{"compound": "Sr₂Mg₃Pd₂", "space_group": "C2/m", "method": "DFT (r2SCAN)", "real permittivity ε′ at 633 nm": -10, "ε″(633 nm)": 7.4}
{"compound": "SrCa₂PdPt₆B₂", "space_group": "R3̄m", "method": "DFT (r2SCAN)", "real permittivity ε′ at 633 nm": -7.4, "ε″(633 nm)": 17}